Simulation summary

According to r²SCAN+rVV10, the etch step (*Si)2(*SiH)Si(NH2) + HF(g) + HF(g) → (*Si)2(*SiH)SiF + HF(g) + NH3(g) (HF replacing NH2, with a second HF as the proton's relay) on dimerized Si(100)-(2×1) with one NH<sub>2</sub> at the same end of every dimer in the row and one H at the opposite end (1.18 nm² cell) (remark: this method missed its lab check on barriers; a higher saddle may lie on the way; the saddle covers only a later part of the step; the saddle covers only part of the step) has a backward barrier from the surface-bound products of 0.26 eV. At the HSE06-D3(BJ)//r²SCAN+rVV10 level, the etch step (*O)2SiF2 + HCl(g) + NH3(g) → (*O)SiClF2 + *OH + NH3(g) (HCl breaking the Si-O back bond, with NH3 as the proton's relay; once the site has reacted with 1 HF) on a-SiO<sub>2</sub> surface with OH coverage of 4.1 nm⁻² (at the Si that starts bonded to F at 1.57, F at 1.58, O at 1.60 and O at 1.61 Å, whose 1.61 Å bond breaks, 1.45 nm² cell) (remark: r2SCAN+rVV10 missed its lab check on barriers; a higher saddle may lie on the way; one patch of a glass that a learned potential made; one site of one small amorphous model; the product is barely a minimum; the saddle covers only a later part of the step; the saddle covers only part of the step; the surface is metastable, as it has a lower form) shows a backward barrier from the surface-bound products of 0.03 eV.